First-principles data

HfTiSiGeO8 (space group I-4m2) by PBE (remark: doubtful) => me* 3.00 m₀
TlAlTi2S6 (space group No. 25) by PET-OMat-S (machine-learned potential) (remark: doubtful: it relaxed to a cell whose proportions differ from the given one's by over 8%) => G_VRH 9.77 GPa, aggregate Young's modulus Y (VRH) 24.76 GPa